{"formula": "Co3CuPt4", "sg": "P4/mmm", "xc": "r2SCAN", "magnetization [T]": 0.83, "electron spin polarisation at εF [%]": -53}
{"formula": "SnTaZr", "sg": "P4/nmm", "xc": "r2SCAN", "average partial charge on zirconium by Bader partitioning [e]": 1.28, "average partial charge on tantalum by Bader partitioning [e]": 0.26, "average partial charge on tin by Bader partitioning [e]": -1.54}
{"formula": "Ag3CuS2", "sg": "I4_1/a", "xc": "r2SCAN", "average partial charge on silver by Bader partitioning [e]": 0.36, "average partial charge on copper by Bader partitioning [e]": 0.39, "average partial charge on sulfur by Bader partitioning [e]": -0.74}
{"formula": "quadruple perovskite BiCu3Mn4O12", "xc": "r²SCAN+U", "remark": "metallic, and in good metals electrons carry most of the heat", "Pugh's ductility index (B/G)": 2.08, "longitudinal elastic wave velocity (vl) [km/s]": 7.12, "shear sound velocity [km/s]": 3.86, "average acoustic velocity [km/s]": 4.31, "TD [K]": 600, "minimal lattice thermal conductivity (k_min) [W m-1 K-1]": 1.8}
{"formula": "BaF6Zn", "sg": "R-3m", "xc": "r²SCAN shifted to the HSE06 gap", "n∞": 2.10, "ε∞": 4.39, "index of refraction at 589 nm": 2.87, "Δn (long-wavelength limit)": 0.111, "optical anisotropy Δn (589 nm)": 0.328, "optical absorption edge at 1 μm⁻¹ (direct transitions only) [eV]": 2.01}
{"formula": "CaIrSr2", "sg": "Pnma", "xc": "r2SCAN", "cell volume per atom [Å3/atom]": 33.6}
{"formula": "C4H6CdN8S2", "sg": "P2_1/c", "xc": "r²SCAN+rVV10 shifted to the HSE06 gap", "optical absorption edge at 1 μm⁻¹ (direct transitions only) [eV]": 4.32, "calculated absorption onset energy minus bandgap [eV]": 0.06, "optical absorption edge at 10 μm⁻¹ (direct transitions only) [eV]": 4.53, "α at 589 nm (direct transitions only) [per μm]": 0.00, "ideal solar conversion efficiency of a 0.5 micron thick PV cell without phonon-assisted absorption [%]": 0.0}
{"formula": "MgNaP", "sg": "P4/nmm", "xc": "r²SCAN shifted to the HSE06 gap", "calculated absorption onset energy minus bandgap [eV]": 0.02, "optical absorption edge at 10 μm⁻¹ (direct transitions only) [eV]": 3.44, "α at 589 nm (direct transitions only) [per μm]": 0.00, "ideal solar conversion efficiency of a 0.5 micron thick PV cell without phonon-assisted absorption [%]": 10.4}
{"formula": "FeB-type PtY", "sg": "Pnma", "xc": "r2SCAN", "calculated Eg [eV]": 0.00}
{"formula": "AgAs2BaMg", "sg": "I-4m2", "xc": "r2SCAN", "reflectance (λ = 450 nm) [%]": 35, "reflectance (λ = 550 nm) [%]": 34, "reflectance (λ = 633 nm) [%]": 31, "reflectance (λ = 650 nm) [%]": 30}
{"formula": "Ga3Ge2O14Sr3Ta", "sg": "P321", "xc": "r2SCAN", "principal EFG component Vzz at the Ta site [×10²¹ V/m²]": -14.1, "EFG asymmetry (Ta)": 0.00, "absolute value of the nuclear quadrupole coupling constant of tantalum [MHz]": 1078, "highest Ta NQR frequency [MHz]": 231}
{"formula": "AgCuP2Sr2", "sg": "P-6m2", "xc": "r2SCAN", "ΔE_hull [meV/atom]": 30, "cohesive energy per atom [eV per atom]": 3.75, "volumetric mass density [g/cm3]": 5.11}